DFT results

mBEEF predicts that a sheet of InSbSe3 has an EA of 4.95 eV.